orthorhombic Nb2O5 (0 1 0) surface in Pmmn, 13.0 Å film by PBE => surface energy 0.6 J/m2
orthorhombic Rh2CdPb3 (1 1 0) surface in Fmm2, 10.0 Å film by PBEsol (remark: doubtful: it includes the strain energy of another functional's geometry) => surface energy 1.0 J/m2
tetragonal NbSiAs (1 0 0) surface in P4/nmm, 10.4 Å film by PBE (remark: doubtful: it includes the strain energy of another functional's geometry) => surface energy 1.8 J/m2
SiO2 in Pna21, (100) surface, 12.7 Å film by non-SCC DFTB (tight binding) => surface energy 1.1 J/m2 [measured: SiO2 (amorphous): mean surface energy 0.26 J/m² (siloxane (Si-O-Si) surface)]
TiSi in Cmmm, (010) surface, 8.3 Å film by PBEsol => surface energy 1.4 J/m2
body-centered tetragonal In (1 1 0) surface, 4.9 Å film by MACE-MPA-0 (machine-learned potential) (remark: doubtful) => surface energy 0.4 J/m2 [measured: In (I4/mmm): mean surface energy 0.674 J/m² (high temperature, near melting point)]
NbW2 in I4/mmm, (100) surface, 4.8 Å film by PET-OMAD-S (machine-learned potential) => surface energy 3.6 J/m2
Ni in Fm-3m, (111) surface, 10.2 Å film by r²SCAN => surface energy 2.1 J/m2 [measured: Ni (Fm-3m): mean surface energy 1.82 J/m²]
hexagonal WN (10-10) surface in P63mc, 10.0 Å film by PET-OMAD-S (machine-learned potential) => surface energy 1.3 J/m2
trigonal InGaNAs (11-20) surface in P3m1, 7.5 Å film by PET-MAD-S 1.6 (machine-learned potential) => surface energy 0.6 J/m2
tetragonal PbSbO2Br (1 0 0) surface in I4mm, 3.9 Å film by PBE => surface energy 0.2 J/m2
RuGe in Pm-3m, (110) surface, 6.4 Å film by rev-vdW-DF2 (remark: doubtful: it includes the strain energy of another functional's geometry) => surface energy 1.5 J/m2
CdHg2Se3 in P3m1, (11-20) surface, 4.3 Å film by PET-MAD-S 1.6 (machine-learned potential) => surface energy 0.2 J/m2
Li2Zn in R3m, (11-20) surface, 8.5 Å film by PBE+D4 => surface energy 0.6 J/m2
Ga5NP3As in Imm2, (100) surface, 3.8 Å film by PET-OMat-S (machine-learned potential) => surface energy 0.5 J/m2
tetragonal SnGeO4 (1 0 0) surface in P-421m, 7.0 Å film by rigid-ion Morse (force field) => surface energy 2.0 J/m2
cubic Cs2SnCl6 (1 1 1) surface in Fm-3m, 11.5 Å film by LDA => surface energy 0.1 J/m2
orthorhombic PtPdAuIn (1 1 0) surface in Pmm2, 4.8 Å film by PET-MAD-S 1.6 (machine-learned potential) => surface energy 1.1 J/m2
Sr2HfTiO6 in I4/m, (100) surface, 5.6 Å film by PET-OMAD-S+D3(BJ) (machine-learned potential) => surface energy 1.5 J/m2
rock salt ScS (1 1 0) surface, 7.3 Å film by r²SCAN (remark: doubtful: it includes the strain energy of another functional's geometry) => surface energy 1.1 J/m2
ZrTiSi2 in P21/m, (010) surface, 5.6 Å film by PET-OMAD-S (machine-learned potential) => surface energy 2.0 J/m2
cubic MnV (1 1 0) surface in Pm-3m, 6.0 Å film by PET-OMat-S (machine-learned potential) => surface energy 3.0 J/m2
rhombohedral CdZnSSe (11-20) surface in R3m, 6.0 Å film by PBEsol => surface energy 0.4 J/m2
tetragonal Nb5Te4 (0 0 1) surface in I4/m, 3.6 Å film by PBEsol => surface energy 1.3 J/m2
rhombohedral Li3Ga2 (0001) surface in R-3m, 9.2 Å film by r²SCAN (remark: doubtful: it includes the strain energy of another functional's geometry) => surface energy 2.0 J/m2
monoclinic Ta3Ge5Si (0 0 1) surface in C2, 13.5 Å film by PBE => surface energy 1.7 J/m2
tetragonal LiBeP (1 0 0) surface in P4/nmm, 7.2 Å film by PBE+D3(BJ) (remark: doubtful: it includes the strain energy of another functional's geometry) => surface energy 1.1 J/m2
orthorhombic NaBiS2 (1 0 0) surface in Fdd2, 10.2 Å film by r²SCAN (remark: doubtful: it includes the strain energy of another functional's geometry) => surface energy 0.6 J/m2
Ge2Sb2Te5 in Cm, (010) surface, 6.0 Å film by PBEsol => surface energy 0.2 J/m2
cubic CdO (1 1 0) surface in F-43m, 10.9 Å film by PBE+D3(BJ) (remark: doubtful: it includes the strain energy of another functional's geometry) => surface energy 0.9 J/m2 [measured: CdO (Fm-3m): mean surface energy 0.5 J/m² (rough surface enthalpy from heat of dissolution of powder, heat of solution calorimetry)]
rhombohedral CoNiSi4 (11-20) surface in R-3m, 7.6 Å film by PET-OMat-S (machine-learned potential) => surface energy 1.5 J/m2
orthorhombic FeSb2 (0 1 0) surface in Pnnm, 16.1 Å film by PBEsol (remark: doubtful) => surface energy 1.3 J/m2